Mg3BeAl8O16 (P63mc, no. 186) | DFT (r2SCAN) | square root of the per-axis mean-square displacement (MSD) of Mg at 298 K: 0.063 Å | square root of the per-axis mean-square displacement (MSD) of Be at 298 K: 0.067 Å | square root of the per-axis mean-square displacement (MSD) of Al at 298 K: 0.056 Å | square root of the per-axis mean-square displacement (MSD) of O at 298 K: 0.061 Å
ordered In0.5Al0.5N (Pmc21, no. 26), at T = 600 K | DFT (r2SCAN) | force from third-order IFCs as % of that from second-order IFCs at classical thermal displacements: 20 | percent of heat-carrying phonon scattering due to four-phonon processes: 8 | coherence contribution to lattice thermal conductivity in percent: 0.00
ordered Sn0.25Ge0.75Te (R3m, no. 160), at T = 300 K | r2SCAN+rVV10 | frequency at 50% cumulative lattice thermal conductivity: 47 cm⁻¹ | frequency at 90% cumulative lattice thermal conductivity: 118 cm⁻¹
Zr10Ga6C (P-31m, no. 162) | DFT (r2SCAN) | resistivity temperature coefficient α at 300 K: 0.36 % per K | 77 K resistivity: 24 micro-ohm cm | ρ_wire (8 nm, 300 K, best of three axes): 85 micro-ohm cm | current-weighted carrier mean free path ℓ (300 K): 2.1 nm | Drude lifetime τD at T = 300 K: 6.4 fs | electronic contribution to the thermal conductivity at 300 K (Wiedemann–Franz law): 5.2 W/m·K
Hf2Ag (I4/mmm, no. 139) | DFT (r2SCAN) | phonon energy at which the cumulative resistivity at 77 K reaches 50% of its total: 11 meV
Rb3BP2 (C2/c), at 300 K | r2SCAN+rVV10 | force from third-order IFCs as % of that from second-order IFCs at classical thermal displacements: 23 | percent of heat-carrying phonon scattering due to four-phonon processes: 15 | coherence contribution to lattice thermal conductivity in percent: 19
Bi2NiGaO6 (R3), at 600 K | r2SCAN+U | force from third-order IFCs as % of that from second-order IFCs at classical thermal displacements: 24 | percent of heat-carrying phonon scattering due to four-phonon processes: 10 | coherence contribution to lattice thermal conductivity in percent: 27
ordered Mg0.125Zn0.875O (P3m1, no. 156), at T = 300 K | DFT (r2SCAN) | lattice thermal conductivity κL in the a direction: 27 W/m·K | b-axis lattice thermal conductivity: 27 W/m·K | lattice thermal conductivity along [001]: 32 W/m·K